NbRuFePt (space group Pmmm), neutral Ru-on-Nb antisite defect (Ru_Nb), supercell size: 32 atoms, reference: pure elements; DFT-PBEsol; E_form 2.04 eV
InSb2O4Br (space group P4/mmm), substitutional I on the Br site (I_Br), 1 out of 4; MACE-MPA-0 (machine-learned potential); substitutional energy 0.65 eV
Nb3Te4 (space group P63/m), substitutional Ca on the Nb site (Ca_Nb), 1 out of 12; r2SCAN+D3(BJ); substitutional energy -0.93 eV
GdTlS2 (space group R-3m), neutral S vacancy (V_S), supercell size: 28 atoms, reference: pure elements; MACE-MPA-0 (machine-learned potential); E_form 3.54 eV
Rh2CoAl4 (space group P4/mmm), substitutional Ag on the Rh site (Ag_Rh) (site 1 of 2), 1 out of 8; TASK; electronic DOS in a window of about ±0.4 eV centered on the Fermi energy 0.455 states/eV per atom
Ti2Ru3Al (space group P4/mmm), (110) surface plane, 8.6 Å slab; DFT (LDA); WF 4.83 eV
Ti3AlO (space group Cmcm), (110) surface plane, 5.8 Å slab; MS-B86bl; WF 3.36 eV
RbCuTe3 (space group C2/c), substitutional Zn on the Cu site (Zn_Cu), 1 out of 6; PET-OMat-S (machine-learned potential) (remark: doubtful: it relaxed to a cell whose proportions differ from the given one's by over 8%); substitutional energy -0.35 eV
AgCuCdGeSe4 (space group I-4), substitutional Zn on the Ag site (Zn_Ag), 1 out of 4; DFT-PBEsol; theoretical largest gap near EF 0.223 eV; theoretical gap between the highest occupied and lowest unoccupied levels 0.000 eV
Y2CoPtC (space group P4/mmm); hybrid DFT (HSE06); electronic DOS in a window of about ±0.4 eV centered on the Fermi energy 0.358 states/eV per atom
MgZrIn6 (space group P4/mmm), substitutional Cu on the Mg site (Cu_Mg), 1 out of 4; r2SCAN+D3(BJ)-ATM; electronic DOS in a window of about ±0.4 eV centered on the Fermi energy 0.419 states/eV per atom
HfGe3Si2N8 (space group C2/m), substitutional P on the N site (P_N) (next to 1 Ge, 1 Hf and 2 Si), 1 out of 16; DFT-PBEsol (remark: doubtful: this method may have relaxed the cell to another structure than the given one); substitutional energy 3.21 eV
titanium trisulfide (space group P21/m), substitutional Ca on the Ti site (Ca_Ti), 1 out of 8; v2-sregTM; theoretical largest gap near EF 0.300 eV; theoretical gap between the highest occupied and lowest unoccupied levels 0.300 eV [experimental value: undoped TiS3 (P21/m): band gap = 1.3 eV]
ZrMoSi (space group Pnma), (001) surface plane, 4.1 Å slab; hybrid DFT (HSE06); theoretical E_gap 0.00 eV
Y3CuGa2Al3 (space group P-62m), (10-10) surface plane, 6.0 Å slab; hybrid DFT (HSE06) (remark: doubtful: it includes the strain energy of another functional's geometry); surface energy σ 1.47 J/m²
Ta4NbFe (space group C2/m); DFT (r2SCAN); mean interatomic distance between tantalum and its 8 nearest neighbouring atoms 2.816 Å; mean interatomic distance between niobium and its 8 nearest neighbouring atoms 2.784 Å